Calculations on the band of the bend of CH bonded to two C and Ru (the 2nd highest in wavenumber of 5 such; one mode per cell) at the reacting site before the step O-Ru(C5H5)* + H2O + H2O → O-Ru(OH)* + CpH + H2O (earlier: RuCp2 binds at O-H and loses Cp as CpH) on α-cristobalite SiO2(101) with 4.9 single silanols per nm² (1.6 nm² cell) with r2SCAN+rVV10 (remark: not checked against measurements) yield an infrared intensity I⊥ (per cell, field perpendicular to the surface plane) of 0.0 km/mol.

Calculations on a substitutional Rh impurity at the Ga site (Rh_Ga) in wurtzite gallium nitride (charge -1, spin 3/2, about C3v symmetry, nucleus: Ga with 4 N at 1.95 Å, 5.19 Å from the atom with the most spin) with PBEsol on HSE06 geometries (remark: the isotropic part lacks core polarization) yield a ⁶⁹Ga isotropic hyperfine coupling of 9.72 MHz and a ⁶⁹Ga anisotropic hyperfine parameter b (A∥ = a + 2b) of 0.52 MHz.

Calculations on an N atom (in H3N2; bonded to 2 H and N, and to Cu of the surface) of the adsorbed product of the step N2H4 → NHNH2* + H* (N2H4 dissociates at a bond to H) on pristine Cu(100) (coverage 0.99 per nm²) with r2SCAN ΔSCF on r2SCAN+rVV10 geometries (remark: the product may have lower forms) yield a N 1s core-level binding energy (CLBE, Fermi-level reference, aligned to one measured peak) of 400.36 eV.

With r2SCAN+rVV10, we obtain for the reaction HBr(g) → Br(surface) + 1/2 H2(g) on TiSi2(C54)(001), rearranged from the bare surface, at 11.5 adsorbed Br per nm² (1.57 nm² cell) (remark: not checked against measurements; a rebuilt layer, which a real surface needn't reach) a mean ΔE_rxn from zero up to this coverage of -1.32 eV.